DFT results

HSE06 on r2SCAN geometries predicts that an O atom (neighbours Ga at 1.83 Å (which has 4 O), Ga at 1.84 Å (4 O), Zn at 1.94 Å (4 O); 2.25 Å from the defect) at an O vacancy (charge 0; the missing O was bonded to 2 Ga and 1 Zn; nearest metals Ga at 1.4 Å, Ga at 1.7 Å, Zn at 2.3 Å, Ga at 3.1 Å and Ga at 3.1 Å) in Ga-Zn-O in the amorphous phase (Ga:Zn at. ratio 2:1) (remark: such values missed their lab check; a learned potential made the glass) has a C_Q (e²qQ/h) of ¹⁷O of 5.84 MHz and an EFG asymmetry parameter η of 0.49.
DFT (r2SCAN) gives an O atom (bonded to 4 In; 2.83 Å from the defect) at an O vacancy (charge 0; the missing O was bonded to 3 In and 1 Ga; nearest metals In at 1.8 Å, In at 2.0 Å, Ga at 2.1 Å, In at 2.7 Å and Ga at 3.7 Å) in amorphous In-Ga oxide (In:Ga = 3:1) (remark: not checked against measurements; a learned potential made the glass; it may ionize in a larger cell; with the core hole its sign may differ) an O 1s binding energy shift without final-state effects, relative to the O average in the defect-free film of 0.12 eV and an initial-state oxygen 1s core-electron binding energy minus that of the same atom without the defect of -0.16 eV.
LAK on r2SCAN+rVV10 geometries gives 2H-MoS2 (P63/mmc) with O on 1% of the S sites (3.7×10²⁰ cm⁻³) (bulk layered crystal, periodic array of neutral dopants, at the undoped r2SCAN+rVV10 lattice, no spin-orbit coupling) (remark: not checked against measurements) a calculated energy gap of the pure host crystal of 1.081 eV and a calculated minimum filled-to-empty band gap E_gap of the doped material across the Brillouin-zone sampling points of 1.063 eV.
PBE0-D3(BJ)//ωB97X-D3(BJ) predicts that the gas-phase ligand exchange NiCp(NO) + AlCl3 → NiCl(NO) + AlCpCl2 (remark: not checked against measurements; spin-contaminated; one step's saddle wasn't found in DFT) has an enthalpy of the singlet transition state for step 1 of 2 relative to the separated reactants at 298 K of -33.9 kJ/mol.
hybrid DFT (HSE06) gives F on O's site next to interstitial H in HfSiO4 in I41/amd (charge +1, spin 1/2, about C1 symmetry, nucleus: Si with 3 O at 1.60 to 1.61 Å and 1 F at 1.70 Å, 1.98 Å from the atom with the most spin) (remark: this charge is never the stable one; the isotropic part lacks core polarization) a smallest-magnitude principal value of the ²⁹Si hyperfine tensor of 16.1 MHz, a ²⁹Si principal hyperfine coupling constant (intermediate in magnitude) of 26.4 MHz and a largest-magnitude principal value of the ²⁹Si hyperfine tensor of 27.0 MHz.
DD-PBE0 on HSE06 geometries predicts that a pair made of a gold substitutional and the lithium interstitial in Si (charge -1, spin 1/2, about C1 symmetry, nucleus: Si with 4 Si at 2.35 to 2.37 Å, 5.88 Å from the atom with the most spin) has a ∫(ρ↑ − ρ↓) dV over the atom's Voronoi cell of 0.031 electrons.
r2SCAN on HSE06 geometries gives a pair made of fluorine at the oxygen position and a missing magnesium atom in MgO (charge 0, spin 1/2, about C4v symmetry, nucleus: O with 5 Mg at 2.14 to 2.23 Å, with the most spin) (remark: HSE06, which gave the structure, may spread the hole too far; in a test radical the isotropic part was over 25% off the all-electron value) a Fermi contact hyperfine coupling a_iso of ¹⁷O of -76.8 MHz and a uniaxial hyperfine constant b of the oxygen-17 nucleus (A∥ = a + 2b) of -91.3 MHz.
rev-vdW-DF2 gives the *Al(N(CH3)2)2 + *RuCl2(CO)3 → *Al(N(CH3)2)2Cl + *RuCl(CO)3 step over the Al–Ru-terminated RuAl (110) facet (remark: this method missed its lab check; the barrier may be too low, as DFT didn't follow the whole path) an activation energy relative to the separately adsorbed reactants of 0.50 eV.
transition-state theory on r2SCAN+rVV10 predicts that the etch step (*O)3SiF + FNO(g) → (*O)2SiF2 + *ONO (FNO breaking the Si-O back bond) on non-crystalline SiO2 bearing 4.1 fluorine atoms per nm² (site: Si, initial bonds: F 1.56 Å, O 1.61 Å, O 1.62 Å, O 1.64 Å, bond broken: 1.64 Å, cell area: 1.45 nm²) (remark: this method missed its lab check on barriers; a lower path may exist; one patch of a glass that a learned potential made; one site of one small amorphous model; the surface is metastable, as it has a lower form) has a log₁₀[r(1 Torr, 25 °C)/s⁻¹] for reaction from the gas phase (r per free site) of -4.7, a log₁₀[r(1 Torr, 250 °C)/s⁻¹] for reaction from the gas phase (r per free site) of -2.2, a log₁₀[r(1 Torr, 600 °C)/s⁻¹] for reaction from the gas phase (r per free site) of -0.6, a common logarithm of the rate coefficient in s⁻¹ for crossing the barrier from the adsorbed state at 25 °C of -0.2, a common logarithm of the rate coefficient in s⁻¹ for crossing the barrier from the adsorbed state at 250 °C of 5.2 and a common logarithm of the rate coefficient in s⁻¹ for crossing the barrier from the adsorbed state at 600 °C of 8.0.
LAK on r2SCAN geometries gives an O atom (bonded to 4 Zn at 1.91 to 2.03 Å) in In-Zn-O in the amorphous phase (In:Zn at. ratio 1:5) (quenched, defect-free, sample ID 4) (remark: such values missed their lab check; a learned potential made the glass) a C_Q (e²qQ/h) of ¹⁷O of 2.57 MHz.
RPBE//rev-vdW-DF2 predicts that the reaction Co(tmeda)(C2H4)* → Co(C2H4)* + tmeda* on Co(0001) (tmeda: tetramethylethylenediamine) (remark: the barrier may be too low, as DFT didn't follow the whole path) has an activation energy (Ea) relative to the adsorbed reactant state of 1.35 eV.
DFT (r2SCAN) gives potassium diffusing by the vacancy mechanism in hexagonal TaB2 in No. 191 (on the Ta sublattice, in a pair with one Ta vacancy) (remark: not checked against measurements; the ideal crystal is unstable in this method) a vacancy–solute binding energy, positive for attraction of 0.00 eV.